Task: estimate the r2SCAN-D4/SMD//B3LYP-D4 result for the aqueous Ge–S oxidation reaction between Br2 and the GeH2(OH)–SGeH3 molecular cluster model of GeS2 (3 further explicit waters, etchant at 1 mol/L, multistep oxidation) (remark: this method missed its lab check; the vibrations don't confirm a saddle).
Answer: Gibbs energy of the second transition state relative to the separated reactants (Ge-O forms and Ge-S breaks, 25 °C) -4.6 kJ/mol

Task: estimate the ωB97M-V/SMD//B3LYP-D4 result for the aqueous oxidation of the Si-H bond of Si(NH2)3-H (a cluster model of hydrogen-rich nitride or polysilazane) by HO2⁻ (3 further explicit waters, etchant at 1 mol/L, multistep oxidation) (remark: this method missed its lab check; probably too high, as this functional overestimates saddles with a long O-O bond).
Answer: relative Gibbs energy of TS2 at 25 °C (forming H-O, breaking Si-H and O-O, transferring H, separated reactants = 0) 69.2 kJ/mol

Q: What does r2SCAN-D4/SMD//B3LYP-D4 give for the aqueous cleavage of the Si-O bond of Si(OSiH3)(OH)2-OSiH3 (a cluster model of SiO2) by acetic acid (3 further explicit waters, etchant at 1 mol/L, associative path) (remark: this method missed its lab check; in ωB97M-V/SMD it lies below a neighboring minimum, so is no barrier from that side)?
A: The ΔG of TS2 vs. separated reactants (H transfer, 25 °C) is 63.3 kJ/mol.

Q: What does ωB97M-V/SMD//B3LYP-D4 give for the attack of aqueous OH⁻ on the SiGe cluster model SiH2(OH)-Si(GeH3)3 with cleavage of the Si–Si bond (3 further explicit waters, etchant at 1 mol/L, associative path) (remark: this method missed its lab check; in ωB97M-V/SMD it lies below a neighboring minimum, so is no barrier from that side)?
A: The Gibbs energy change from the separated reactants to transition state 2 (Si–Si bond scission) at 25 °C is 4.3 kJ/mol.

Task: estimate the LC-ωPBE-D3(BJ)/SMD//B3LYP-D4 result for the aqueous cleavage of the Ga-O bond of Ga(OH)2(H2O)-OZn(OH)(H2O)2 (a cluster model of an oxide of In, Ga, Zn or Sn, such as IGZO or ITO) by oxalic acid (3 further explicit waters, etchant at 1 mol/L, a path on which the metal first binds the new group) (remark: this method missed its lab check; no saddle was found, so a constrained structure stands in for it; includes the metal's uptake of water; the metal may hold too few waters; forms with a further bridge, which can be much lower, were left out).
Answer: ΔG(separated reactants → transition state 2) for forming the Ga–O bond at 25 °C -37.0 kJ/mol and ΔG_TS4 relative to the sum of the isolated reactants (Ga-O scission, T = 25 °C) -25.8 kJ/mol

Task: estimate the LC-ωPBE-D3(BJ)/SMD//B3LYP-D4 result for the aqueous cleavage of the Si-O bond of Si(OH)3-OSiH3 (a cluster model of SiO2) by HF (4 further explicit waters, etchant at 1 mol/L, associative path) (remark: this method missed its lab check; in ωB97M-V/SMD it lies below a neighboring minimum, so is no barrier from that side).
Answer: ΔG of TS2 vs. separated reactants (H transfer, 25 °C) 43.2 kJ/mol and Gibbs energy ΔG of the Si–O bond-breaking transition state TS3 at 25 °C referenced to infinitely separated reactants 46.3 kJ/mol

Task: estimate the ωB97M-V/SMD//B3LYP-D4 result for the aqueous cleavage of the Si-Br bond of Si(SiH3)3-Br (a cluster model of silicon after a halogen's etch) by HF (3 further explicit waters, etchant at 1 mol/L, associative path) (remark: this method missed its lab check; no saddle was found, so a constrained structure stands in for it).
Answer: ΔG(isolated reactants → transition state 2) for cleavage of the Si–Br bond at 25 °C 37.5 kJ/mol

Q: What does r2SCAN-D4/SMD//B3LYP-D4 give for the Si-N cleavage reaction in the SiN_x wet etch by aqueous HF (model cluster SiF3-NH2) (3 further explicit waters, etchant at 1 mol/L, associative path) (remark: this method missed its lab check; in ωB97M-V/SMD it lies below a neighboring minimum, so is no barrier from that side)?
A: The ΔG of TS2 vs. separated reactants (H transfer, 25 °C) is -23.2 kJ/mol.

Q: What does PBE0-D3(BJ)/SMD//B3LYP-D4 give for hydrolytic Si–N scission by liquid H2O in a Si(OH)2F-NHSiH3 cluster representing silicon nitride (3 further explicit waters, in pure water, associative path) (remark: this method missed its lab check; in ωB97M-V/SMD it lies below a neighboring minimum, so is no barrier from that side)?
A: The ΔG of TS2 vs. separated reactants (H transfer, 25 °C) is 39.9 kJ/mol.

Task: estimate the PBE0-D3(BJ)/SMD//B3LYP-D4 result for acid hydrolysis of the Si–N bond in the silicon nitride cluster model Si(OH)3-NH2 by H3O⁺ in aqueous solution (3 further explicit waters, etchant at 1 mol/L, associative path) (remark: this method missed its lab check; in ωB97M-V/SMD it lies below a neighboring minimum, so is no barrier from that side).
Answer: ΔG of TS2 vs. separated reactants (H transfer, 25 °C) -8.0 kJ/mol

Task: estimate the DLPNO-CCSD(T)/CBS//B3LYP-D4 plus ωB97M-V/SMD solvation result for the cleavage of the Ge–O bond of Ge(OH)3-OH by F⁻ in water (3 further explicit waters, etchant at 1 mol/L, associative path) (remark: this method missed its lab check; in ωB97M-V/SMD it lies below a neighboring minimum, so is no barrier from that side).
Answer: ΔG(TS2, 2 H transfers) vs. separated reactants at 25 °C 82.4 kJ/mol

Q: What does LC-ωPBE-D3(BJ)/SMD//B3LYP-D4 give for the aqueous cleavage of the Si-N bond of Si(NH2)3-NHSiF3 (a cluster model of silicon nitride) by water (3 further explicit waters, in pure water, associative path) (remark: this method missed its lab check; in ωB97M-V/SMD it lies below a neighboring minimum, so is no barrier from that side)?
A: The ΔG(TS2, 2 H transfers) vs. separated reactants at 25 °C is 61.3 kJ/mol.

Task: estimate the r2SCAN-D4/SMD//B3LYP-D4 result for H3O⁺-assisted hydrolytic cleavage of the Ge–O linkage of Ge(OH)3-OSiH3 (a molecular model of SiGe oxide) in water (3 further explicit waters, etchant at 1 mol/L, associative path) (remark: this method missed its lab check; in ωB97M-V/SMD it lies below a neighboring minimum, so is no barrier from that side; probably too high, as the hydronium must stay beside the bond).
Answer: ΔG of TS2 vs. separated reactants (H transfer, 25 °C) 44.9 kJ/mol

Q: What does ωB97M-V/C-PCM//B3LYP-D4 give for In-P bond breaking by H2O, with assistance from NH3, in the water-solvated In(OH)2(H2O)-PH2 cluster model of InP (3 further explicit waters, etchant at 1 mol/L, hydrolysis) (remark: this method missed its lab check; in ωB97M-V/SMD it lies below a neighboring minimum, so is no barrier from that side; includes the metal's uptake of water; the metal may hold too few waters)?
A: The ΔG(isolated reactants → transition state 2) for cleavage of the In–P bond at 25 °C is 12.5 kJ/mol.

Task: estimate the r2SCAN-D4/SMD//B3LYP-D4 result for the aqueous cleavage of the Si-N bond of Si(NHSiH3)2(NH2)-NH2 (a cluster model of silicon nitride) by HF with H3O⁺ (3 further explicit waters, etchant at 1 mol/L, its parts already together, associative path) (remark: this method missed its lab check; in ωB97M-V/SMD it lies below a neighboring minimum, so is no barrier from that side).
Answer: ΔG(TS2, 2 H transfers) vs. separated reactants at 25 °C -68.8 kJ/mol

Task: estimate the LC-ωPBE-D3(BJ)/SMD//B3LYP-D4 result for the aqueous cleavage of the Sb-O bond of Sb(OH)2-OSb(OH)2 (a cluster model of the native oxide of a III-V compound of Sb) by water (3 further explicit waters, in pure water, associative path) (remark: this method missed its lab check; in ωB97M-V/SMD it lies below a neighboring minimum, so is no barrier from that side).
Answer: ΔG of TS2 vs. separated reactants (H transfer, 25 °C) 63.2 kJ/mol

Q: What does PBE0-D3(BJ)/SMD//B3LYP-D4 give for Si-O bond breaking by H2O, with assistance from HF, in the water-solvated Si(OH)2F-OSiH3 cluster model of SiO2 (3 further explicit waters, etchant at 1 mol/L, associative path) (remark: this method missed its lab check; in ωB97M-V/SMD it lies below a neighboring minimum, so is no barrier from that side)?
A: The ΔG of TS2 vs. separated reactants (H transfer, 25 °C) is 55.2 kJ/mol.

Q: What does LC-ωPBE-D3(BJ)/SMD//B3LYP-D4 give for aqueous Ge-O scission with H2O2 as the etching species (no O-O cleavage, GeF3-OGe(OH)3 cluster for GeO2) (3 further explicit waters, etchant at 1 mol/L, associative path) (remark: this method missed its lab check; in ωB97M-V/SMD it lies below a neighboring minimum, so is no barrier from that side)?
A: The ΔG of TS2 vs. separated reactants (H transfer, 25 °C) is -4.2 kJ/mol, the Gibbs free energy of the fourth transition state (H transfer) relative to the separated reactants at 25 °C is -11.9 kJ/mol and the G(TS5) − G(separated reactants) for H transfer at 25 °C is -12.8 kJ/mol.

Q: What does ωB97M-V/C-PCM//B3LYP-D4 give for the cleavage by aqueous H3PO4 of the Zr–N bond in a Zr(OH)3-NHZr(OH)3 cluster modeling the oxidized surface of zirconium nitride (3 further explicit waters, etchant at 1 mol/L, a path on which the metal first binds the new group) (remark: this method missed its lab check; no saddle was found, so a constrained structure stands in for it; includes the metal's uptake of water; the metal may hold too few waters; forms with a further bridge, which can be much lower, were left out)?
A: The ΔG(isolated reactants → transition state 2) for cleavage of the Zr–N bond at 25 °C is -157.4 kJ/mol.

Q: What does r2SCAN-D4/SMD//B3LYP-D4 give for the aqueous cleavage of the Si-N bond of Si(OPO(OH)2)(OH)2-NHSiH3 (a cluster model of nitride in phosphoric acid) by water (3 further explicit waters, in pure water, associative path) (remark: this method missed its lab check; in ωB97M-V/SMD it lies below a neighboring minimum, so is no barrier from that side)?
A: The ΔG of TS2 vs. separated reactants (H transfer, 25 °C) is -15.5 kJ/mol.

Task: estimate the LC-ωPBE-D3(BJ)/SMD//B3LYP-D4 result for the aqueous cleavage of the Si-Ge bond of SiH2(OH)-Ge(GeH3)3 (a cluster model of SiGe) by HF2⁻ (3 further explicit waters, etchant at 1 mol/L, associative path) (remark: this method missed its lab check; in ωB97M-V/SMD it lies below a neighboring minimum, so is no barrier from that side; the vibrations don't confirm a saddle).
Answer: ΔG(isolated reactants → transition state 2) for cleavage of the Si–Ge bond at 25 °C 61.2 kJ/mol

Task: estimate the ωB97M-V/C-PCM//B3LYP-D4 result for the oxidation of the Ge-Si bond in the SiGe cluster model Ge(GeH3)(SiH3)(OH)-SiH3 by aqueous peracetic acid (3 further explicit waters, etchant at 1 mol/L, multistep oxidation) (remark: this method missed its lab check; in ωB97M-V/SMD it lies below a neighboring minimum, so is no barrier from that side).
Answer: ΔG of TS2 vs. separated reactants (H transfer, 25 °C) 66.4 kJ/mol

Q: What does ωB97M-V/SMD//B3LYP-D4 give for the cleavage by aqueous H3PO4 of the Sn–N bond in a Sn(OH)3-NHSn(OH)3 cluster modeling the oxidized surface of tin nitride (3 further explicit waters, etchant at 1 mol/L, a path on which the metal first binds the new group) (remark: this method missed its lab check; no saddle was found, so a constrained structure stands in for it; includes the metal's uptake of water; the metal may hold too few waters; forms with a further bridge, which can be much lower, were left out)?
A: The ΔG(isolated reactants → transition state 2) for cleavage of the Sn–N bond at 25 °C is -58.3 kJ/mol.

Task: estimate the ωB97M-V/C-PCM//B3LYP-D4 result for Ge–O bond cleavage in Ge(OH)3-OSiH3 (a cluster model of SiGe oxide) by HF and H3O⁺ in aqueous solution (3 further explicit waters, etchant at 1 mol/L, its parts already together, associative path) (remark: this method missed its lab check; in ωB97M-V/SMD it lies below a neighboring minimum, so is no barrier from that side).
Answer: ΔG of TS2 vs. separated reactants (H transfer, 25 °C) 28.7 kJ/mol

Q: What does LC-ωPBE-D3(BJ)/SMD//B3LYP-D4 give for the aqueous cleavage of the B-O bond of B(OH)2-OSi(OH)3 (a cluster model of borosilicate glass) by HF with HCl (3 further explicit waters, etchant at 1 mol/L, its parts already together, associative path) (remark: this method missed its lab check; in ωB97M-V/SMD it lies below a neighboring minimum, so is no barrier from that side)?
A: The ΔG of TS2 vs. separated reactants (H transfer, 25 °C) is 19.2 kJ/mol.

Task: estimate the ωB97M-V/C-PCM//B3LYP-D4 result for the hydrolysis of the Ge–F bond in [GeF4–F]⁻ by H2O in aqueous solution (3 further explicit waters, in pure water, associative path) (remark: this method missed its lab check; in ωB97M-V/SMD it lies below a neighboring minimum, so is no barrier from that side).
Answer: ΔG of TS2 vs. separated reactants (H transfer, 25 °C) -10.0 kJ/mol

Task: estimate the PBE0-D3(BJ)/SMD//B3LYP-D4 result for HF-mediated Si–Ge bond scission in the SiGe model cluster SiH(SiH3)2-GeH3 in water (3 further explicit waters, etchant at 1 mol/L, associative path) (remark: this method missed its lab check; no saddle was found, so a constrained structure stands in for it; in ωB97M-V/SMD it lies below a neighboring minimum, so is no barrier from that side).
Answer: ΔG(isolated reactants → transition state 2) for cleavage of the Si–Ge bond at 25 °C 112.5 kJ/mol

Task: estimate the PBE0-D3(BJ)/SMD//B3LYP-D4 result for the aqueous cleavage of the Si-C bond of Si(CH2SiH3)(OH)2-CH2SiH3 (a cluster model of SiC or SiCO) by water (helped by H2PO4⁻) (3 further explicit waters, etchant at 1 mol/L, dissociative path) (remark: this method missed its lab check; no saddle was found, so a constrained structure stands in for it).
Answer: ΔG(TS2) vs. separated reactants (Si–O formation, 3 H transfers, 25 °C) 111.0 kJ/mol

Q: What does PBE0-D3(BJ)/SMD//B3LYP-D4 give for HCl-mediated Ta–O bond scission in the Ta2O5 model cluster TaO(OH)2-OTaO(OH)2 in water (3 further explicit waters, etchant at 1 mol/L, its parts already together, a path on which the metal first binds the new group) (remark: this method missed its lab check; no saddle was found, so a constrained structure stands in for it; includes the metal's uptake of water; the metal may hold too few waters; forms with a further bridge, which can be much lower, were left out)?
A: The ΔG(isolated reactants → transition state 2) for cleavage of the Ta–O bond at 25 °C is -34.0 kJ/mol.

Task: estimate the r2SCAN-D4/SMD//B3LYP-D4 result for acid hydrolysis of the Si–N bond in the silicon nitride cluster model Si(NHSiH3)2(NH2)-NH2 by H3O⁺ in aqueous solution (3 further explicit waters, etchant at 1 mol/L, associative path) (remark: this method missed its lab check; in ωB97M-V/SMD it lies below a neighboring minimum, so is no barrier from that side).
Answer: ΔG of TS2 vs. separated reactants (H transfer, 25 °C) -15.7 kJ/mol

Q: What does r2SCAN-D4/SMD//B3LYP-D4 give for Si–C bond cleavage in Si(OH)3-CH2SiH3 (SiC or SiCO cluster model) via acid hydrolysis with H3O⁺ in water (1 further explicit water, etchant at 1 mol/L, dissociative path) (remark: this method missed its lab check; no saddle was found, so a constrained structure stands in for it; with so few waters the separated reactants lie too high, so the etchant seems too reactive)?
A: The Gibbs energy of the second transition state relative to the separated reactants (Si-C breaks, 25 °C) is 133.6 kJ/mol and the ΔG(TS3, Si–O formation) vs. separated reactants at 25 °C is 108.5 kJ/mol.

Q: What does ωB97M-V/C-PCM//B3LYP-D4 give for the aqueous cleavage of the Si-Si bond of SiF-Si across the dimer of a nine-atom cage cut from Si(100) and capped with H (a cluster model of silicon) by F⁻ (3 further explicit waters, etchant at 1 mol/L, associative path) (remark: this method missed its lab check; no saddle was found, so a constrained structure stands in for it)?
A: The Gibbs energy change from the separated reactants to transition state 2 (Si–Si bond scission) at 25 °C is 22.8 kJ/mol and the ΔG(TS3, Si–O formation) vs. separated reactants at 25 °C is 23.4 kJ/mol.